Simulation summary

Si-Si bond oxidation by peracetic acid in water (Si cluster model Si(OH)₃-SiH₃), stepwise oxidation mechanism, 3 additional explicit waters, etchant concentration 1 mol/L by DLPNO-CCSD(T)/CBS//B3LYP-D4 plus ωB97M-V/SMD solvation (remark: this method missed its lab check; the change with temperature is unreliable) => log10(k_Eyring/s⁻¹) per bond at 80 °C with 1 mol/L etchant -2.8
the aqueous cleavage of the In-N bond of In(OH)2(H2O)-NH2 (a cluster model of InN) by acid hydrolysis with H3O⁺, 3 further explicit waters, etchant at 1 mol/L, hydrolysis by LC-ωPBE-D3(BJ)/SMD//B3LYP-D4 (remark: this method missed its lab check; the change with temperature is unreliable; the metal has fewer neighbors than in many solids, so may react far more easily than its film; the metal may hold too few waters; ωB97M-V's barriers on metals are below measured ones) => log10(k_Eyring/s⁻¹) per bond at 80 °C with 1 mol/L etchant 4.8, log10(k_Eyring/s⁻¹) per bond at 160 °C with 1 mol/L etchant 6.4
attack of the F⁻ ion on SiH(SiH₃)₂–Br (a cluster mimicking halogen-etched silicon) with Si–Br bond cleavage under aqueous conditions, associative attack at 1 molar etchant, with 3 more water molecules included explicitly by r²SCAN-D4/SMD//B3LYP-D4 (remark: this method missed its lab check; the change with temperature is unreliable; rough, as its top isn't a saddle) => log10(k_Eyring/s⁻¹) per bond at 80 °C with 1 mol/L etchant 6.6
aqueous cleavage of the Ti-N bond of Ti(OOH)(OH)2-NHTi(OH)3 (a cluster model of titanium nitride in peroxide) by H2O2 (keeping its O-O bond), 3 additional explicit water molecules, 1 M etchant, pathway in which the metal first binds the incoming group by r²SCAN-D4/SMD//B3LYP-D4 (remark: this method missed its lab check; the change with temperature is unreliable; the metal has fewer neighbors than in many solids, so may react far more easily than its film; the metal may hold too few waters; ωB97M-V's barriers on metals are below measured ones; forms with a further bridge, which can be much lower, were left out) => log10(k_Eyring/s⁻¹) per bond at 80 °C with 1 mol/L etchant 2.7
the aqueous cleavage of the Si-N bond of Si(NHSiH3)3-NH2 (a cluster model of silicon nitride) by NH2OH (by its O), 3 further explicit waters, etchant at 1 mol/L, associative path by LC-ωPBE-D3(BJ)/SMD//B3LYP-D4 (remark: this method missed its lab check; the change with temperature is unreliable; ωB97M-V's Si-N barriers are far below those from measured etch rates) => log10(k_Eyring/s⁻¹) per bond at 80 °C with 1 mol/L etchant 1.0
breaking of the Si-O bond of SiF₂-O by HF under aqueous conditions in strained SiO₂ modeled as the cyclic cluster SiF₂O(SiH₂O)₂, associative attack at 1 molar etchant, with 3 more water molecules included explicitly by r²SCAN-D4/SMD//B3LYP-D4 (remark: this method missed its lab check; the change with temperature is unreliable) => log10(k_Eyring/s⁻¹) per bond at 80 °C with 1 mol/L etchant 6.0
wet-etch step in which aqueous OH⁻ breaks the Ga-O bond of the Ga₂O₃ cluster model Ga(OH)₂(H₂O)-OGa(OH)₂(H₂O), 3 more waters included explicitly, 1 mol dm⁻³ etchant, proceeds by hydrolysis by r²SCAN-D4/SMD//B3LYP-D4 (remark: this method missed its lab check; the change with temperature is unreliable; the metal has fewer neighbors than in many solids, so may react far more easily than its film; the metal may hold too few waters; ωB97M-V's barriers on metals are below measured ones; forms with a further bridge, which can be much lower, were left out) => log10(k_Eyring/s⁻¹) per bond at 80 °C with 1 mol/L etchant 8.9
the aqueous cleavage of the Si-O bond of Si(OH)3-OSi(OH)3 (a cluster model of SiO2) by H2PO4⁻, 3 further explicit waters, etchant at 1 mol/L, associative path by r²SCAN-D4/SMD//B3LYP-D4 (remark: this method missed its lab check; the change with temperature is unreliable) => log10(k_Eyring/s⁻¹) per bond at 80 °C with 1 mol/L etchant 3.1, log10(k_Eyring/s⁻¹) per bond at 160 °C with 1 mol/L etchant 3.9
Si-O bond-breaking step for hydridosilsesquioxane (cluster model SiH(OH)₂-OSiH₃) reacting with HF₂⁻ in water, associative attack at 1 molar etchant, with 3 more water molecules included explicitly by r²SCAN-D4/SMD//B3LYP-D4 (remark: this method missed its lab check; the change with temperature is unreliable) => log10(k_Eyring/s⁻¹) per bond at 80 °C with 1 mol/L etchant 6.8
aqueous cleavage of the Sn-O bond of Sn(OH)3-OSn(OH)2CH3 (a cluster model of a tin-oxo resist) by HF2⁻, 3 additional explicit water molecules, 1 M etchant, pathway in which the metal first binds the incoming group by LC-ωPBE-D3(BJ)/SMD//B3LYP-D4 (remark: this method missed its lab check; the change with temperature is unreliable; another path, with a much lower barrier, may be taken instead; the metal has fewer neighbors than in many solids, so may react far more easily than its film; the metal may hold too few waters; ωB97M-V's barriers on metals are below measured ones; forms with a further bridge, which can be much lower, were left out) => log10(k_Eyring/s⁻¹) per bond at 80 °C with 1 mol/L etchant 7.1
wet-etch step in which aqueous NH₂O⁻ breaks the Si-O bond of the SiO₂ cluster model Si(OH)₃-OSiH₃, associative attack at 1 molar etchant, with 3 more water molecules included explicitly by DLPNO-CCSD(T)/CBS//B3LYP-D4 plus ωB97M-V/SMD solvation (remark: this method missed its lab check; the change with temperature is unreliable) => log10(k_Eyring/s⁻¹) per bond at 80 °C with 1 mol/L etchant 3.9
aqueous cleavage of the Ga-O bond of Ga(OH)2(H2O)-OIn(OH)2(H2O) (a cluster model of an oxide of In, Ga, Zn or Sn, such as IGZO or ITO) by F⁻, 3 additional explicit water molecules, 1 M etchant, pathway in which the metal first binds the incoming group by LC-ωPBE-D3(BJ)/SMD//B3LYP-D4 (remark: this method missed its lab check; the change with temperature is unreliable; the metal has fewer neighbors than in many solids, so may react far more easily than its film; the metal may hold too few waters; ωB97M-V's barriers on metals are below measured ones; forms with a further bridge, which can be much lower, were left out) => log10(k_Eyring/s⁻¹) per bond at 80 °C with 1 mol/L etchant 8.3
NH₃-aided aqueous reaction of water with the SiO₂ model cluster Si(OSiH₃)(OH)₂-OSiH₃ that breaks the Si–O bond, associative attack at 1 molar etchant, with 3 more water molecules included explicitly by PBE0-D3(BJ)/SMD//B3LYP-D4 (remark: this method missed its lab check; the change with temperature is unreliable) => log10(k_Eyring/s⁻¹) per bond at 80 °C with 1 mol/L etchant 1.4
the aqueous cleavage of the Si-O bond of Si(OH)3-OH by OH⁻, 3 further explicit waters, etchant at 1 mol/L, associative path by DLPNO-CCSD(T)/CBS//B3LYP-D4 plus ωB97M-V/SMD solvation (remark: this method missed its lab check; the change with temperature is unreliable) => log10(k_Eyring/s⁻¹) per bond at 80 °C with 1 mol/L etchant 4.8
wet-etch step in which aqueous OH⁻ breaks the Ga-P bond of the GaP cluster model Ga(OH)₂(H₂O)-PH₂, 3 more waters included explicitly, 1 mol dm⁻³ etchant, proceeds by hydrolysis by PBE0-D3(BJ)/SMD//B3LYP-D4 (remark: this method missed its lab check; the change with temperature is unreliable; the metal has fewer neighbors than in many solids, so may react far more easily than its film; the metal may hold too few waters; ωB97M-V's barriers on metals are below measured ones) => log10(k_Eyring/s⁻¹) per bond at 80 °C with 1 mol/L etchant -0.3
aqueous cleavage of the Si-O bond of Si(OPO(OH)2)(OSiH3)2-OSiH3 (a cluster model of SiO2) by HF with H3O⁺, 3 additional explicit water molecules, 1 M preassociated etchant, associative pathway by ωB97M-V/C-PCM//B3LYP-D4 (remark: this method missed its lab check; the change with temperature is unreliable) => log10(k_Eyring/s⁻¹) per bond at 80 °C with 1 mol/L pre-associated etchant 3.4
aqueous cleavage of the Si-Si bond of SiH(OH)-SiH2 in the ring SiH(OH)(SiH2)4 (a cluster model of amorphous silicon) by F⁻, associative attack at 1 molar etchant, with 3 more water molecules included explicitly by LC-ωPBE-D3(BJ)/SMD//B3LYP-D4 (remark: this method missed its lab check; the change with temperature is unreliable) => log10(k_Eyring/s⁻¹) per bond at 80 °C with 1 mol/L etchant 2.0
aqueous Si–N bond cleavage in Si(OH)₃-NH₂ (Si3N4 cluster model) by H2O with the assistance of NH₃, associative attack at 1 molar etchant, with 3 more water molecules included explicitly by LC-ωPBE-D3(BJ)/SMD//B3LYP-D4 (remark: this method missed its lab check; the change with temperature is unreliable; ωB97M-V's Si-N barriers are far below those from measured etch rates) => log10(k_Eyring/s⁻¹) per bond at 80 °C with 1 mol/L etchant 5.0
oxidation of the Si–Ge bond in SiGe (modeled by the cluster SiH₂(GeH₃)-GeH₃) by H₂O₂ combined with HF in aqueous solution, +3 explicit H2O, [preassociated etchant] = 1 M, one-step oxidation by LC-ωPBE-D3(BJ)/SMD//B3LYP-D4 (remark: this method missed its lab check; the change with temperature is unreliable; ωB97M-V's barriers for Ge and SiGe are far above those from measured etch rates) => log10(k_Eyring/s⁻¹) per bond at 80 °C with 1 mol/L pre-associated etchant -11.2
acidic Si–C hydrolysis (cluster: Si(OSiH₃)(OH)₂-CH₃, model for: low-k SiCOH, etchant: aq. H₃O⁺), explicit solvation by 3 extra waters, 1 molar etchant, dissociative channel by DLPNO-CCSD(T)/CBS//B3LYP-D4 plus ωB97M-V/SMD solvation (remark: this method missed its lab check; the change with temperature is unreliable; probably too high, as the hydronium must stay beside the bond) => log10(k_Eyring/s⁻¹) per bond at 80 °C with 1 mol/L etchant -16.1, log10(k_Eyring/s⁻¹) per bond at 160 °C with 1 mol/L etchant -12.6
aqueous cleavage of the Si-O bond of Si(OH)2F-OSiH3 (a cluster model of SiO2) by water (helped by NH4⁺), associative attack at 1 molar etchant, with 3 more water molecules included explicitly by LC-ωPBE-D3(BJ)/SMD//B3LYP-D4 (remark: this method missed its lab check; the change with temperature is unreliable) => log10(k_Eyring/s⁻¹) per bond at 80 °C with 1 mol/L etchant 2.3
the aqueous cleavage of the P-O bond of PO(OH)2-OPO(OH)2 (a cluster model of phosphosilicate glass) by OH⁻, 3 further explicit waters, etchant at 1 mol/L, dissociative path by LC-ωPBE-D3(BJ)/SMD//B3LYP-D4 (remark: this method missed its lab check; the change with temperature is unreliable) => log10(k_Eyring/s⁻¹) per bond at 80 °C with 1 mol/L etchant -5.5
breaking of the Si–O bond in the SiO₂ model compound Si(OH)F₂-OSiH₃ by HF combined with H₃PO₄ under aqueous conditions, 3 additional explicit water molecules, 1 M preassociated etchant, associative pathway by PBE0-D3(BJ)/SMD//B3LYP-D4 (remark: this method missed its lab check; the change with temperature is unreliable) => log10(k_Eyring/s⁻¹) per bond at 80 °C with 1 mol/L pre-associated etchant 4.7, log10(k_Eyring/s⁻¹) per bond at 160 °C with 1 mol/L pre-associated etchant 4.3
acid hydrolysis of the Si–C bond in Si(OH)F₂-CH₂SiH₃ (a cluster model of SiC or SiCO) by H₃O⁺ in aqueous solution, associative attack at 1 molar etchant, with 3 more water molecules included explicitly by PBE0-D3(BJ)/SMD//B3LYP-D4 (remark: this method missed its lab check; the change with temperature is unreliable; probably too high, as the hydronium must stay beside the bond) => log10(k_Eyring/s⁻¹) per bond at 80 °C with 1 mol/L etchant -16.2, log10(k_Eyring/s⁻¹) per bond at 160 °C with 1 mol/L etchant -12.9